Ba5Mg (P4/mmm) / r²SCAN+D3(BJ) / average DOS within approximately ±0.2 eV of the Fermi level: 1.593 states/eV per atom
Sr6Rh2Ag (P-31m), (10-11) surface, 9.5 Å film / PBEsol / average DOS within approximately ±0.2 eV of the Fermi level: 0.616 states/eV per atom
Ti4MoIr3 (I4/mmm), (100) surface, film thickness 8.8 Å / r²SCAN+SOC / average DOS within approximately ±0.2 eV of the Fermi level: 0.632 states/eV per atom
SrNiCu2 (R-3m), (10-10) surface, 5.9 Å film / r²SCAN+rVV10 (remark: doubtful) / average DOS within approximately ±0.2 eV of the Fermi level: 0.636 states/eV per atom